Calculated properties

## 15R-zinc monosulfide in No. 160
r2SCAN+rVV10 results
formation enthalpy: -0.97 eV per atom
expt.: ZnS (zinc blende, F-43m): formation enthalpy -49.2 kcal/mol (298 K)

## La3Mg2N4 in No. 166
r2SCAN+rVV10 results
formation enthalpy: -1.30 eV per atom

## KBa6Nb3O13 in No. 99
DFT-r2SCAN results
formation enthalpy: -2.94 eV per atom

## Hf3V4O16 in No. 2, treated as non-magnetic
r2SCAN+U results
formation enthalpy: -2.91 eV per atom